r2SCAN + spin-orbit coupling predicts that LaSc2Ni9 (R-3m) has a magnetocrystalline anisotropy constant of -0.099 MJ/m³ and a MCA energy of -0.011 meV per magnetic atom.
r2SCAN + spin-orbit coupling gives Bi2ZnMnO6 (P4mm) a magnetocrystalline anisotropy constant of 0.085 MJ/m³ and a MCA energy of 0.068 meV per magnetic atom.
r2SCAN + spin-orbit coupling gives ScCrRh$_6$ (P4/mmm) a magnetocrystalline anisotropy constant of 0.38 MJ/m³ and a MCA energy of 0.27 meV per magnetic atom.
r2SCAN + spin-orbit coupling gives MnTaTe4 (P-3m1) a magnetocrystalline anisotropy constant of -0.54 MJ/m³ and a MCA energy of -0.56 meV per magnetic atom.
r2SCAN + spin-orbit coupling gives B2 MnRh a magnetocrystalline anisotropy constant of 0.61 MJ/m³ and a MCA energy of 0.11 meV per magnetic atom.
r2SCAN + spin-orbit coupling predicts that YCrOTe2 (C2/m) has a magnetocrystalline anisotropy constant of 0.60 MJ/m³, a MCA energy of 0.40 meV per magnetic atom, a magnetic anisotropy field H$_K$ of 4.5 T, a hardness parameter κ of 2.59 and a theoretical (BH)_max of 22 kJ/m³.
r2SCAN + spin-orbit coupling predicts that iron oxyfluoride (FeOF) (Pmmn) has a magnetocrystalline anisotropy constant of 0.65 MJ/m³ and a MCA energy of 0.13 meV per magnetic atom.
r2SCAN + spin-orbit coupling gives VNiGe (P6$_3$/mmc) a magnetocrystalline anisotropy constant of 0.17 MJ/m³ and a MCA energy of 0.041 meV per magnetic atom.
r2SCAN + spin-orbit coupling gives FrCrV$_2$O$_7$ (P2/c) a magnetocrystalline anisotropy constant of 0.027 MJ/m³ and a MCA energy of 0.025 meV per magnetic atom.
r2SCAN + spin-orbit coupling gives Sr$_2$Mn$_2$Cu$_{15}$ (R$\bar{3}$m) a magnetocrystalline anisotropy constant of 0.034 MJ/m³ and a MCA energy of 0.029 meV per magnetic atom.
r2SCAN + spin-orbit coupling predicts that Co$_2$Pt$_3$Cu (P4/mmm) has a magnetocrystalline anisotropy constant of 5.33 MJ/m³, a MCA energy of 1.3 meV per magnetic atom, a magnetic anisotropy field H$_K$ of 18 T, a hardness parameter κ of 3.42 and a theoretical (BH)_max of 114 kJ/m³.
r2SCAN + spin-orbit coupling gives Sc$_2$Fe (I4/mmm) a magnetocrystalline anisotropy constant of 0.0053 MJ/m³ and a MCA energy of 0.0018 meV per magnetic atom.